{"compound": "surface reaction cyclo[CCCCHCHCH](a) → CCHCHCHCC(a) on the Ir(211) facet", "method": "rev-vdW-DF2", "breaking C–C bond length in the transition state [Å]": 1.81, "ν‡ (magnitude of the imaginary frequency, fixed slab) [cm⁻¹]": 272, "Q_ads^TS (Bader, net) [e]": -0.72, "ZPE(TS) − ZPE(reactant state) [eV]": -0.08}
{"compound": "scission of surface-bound CHCNCH into surface-bound CHNC and CH on Ru(10-11)", "method": "rev-vdW-DF2", "breaking C–C bond length in the transition state [Å]": 1.84, "ν‡ (magnitude of the imaginary frequency, fixed slab) [cm⁻¹]": 314, "Q_ads^TS (Bader, net) [e]": -1.16, "ZPE(TS) − ZPE(reactant state) [eV]": -0.05}
{"compound": "scission of surface-bound CCHCH2CCCHCHC into surface-bound CCH2CHC and CCHCHC on Rh(211)", "method": "rev-vdW-DF2", "breaking C–C bond length in the transition state [Å]": 1.97, "ν‡ (magnitude of the imaginary frequency, fixed slab) [cm⁻¹]": 409, "Q_ads^TS (Bader, net) [e]": -1.10, "ZPE(TS) − ZPE(reactant state) [eV]": -0.04}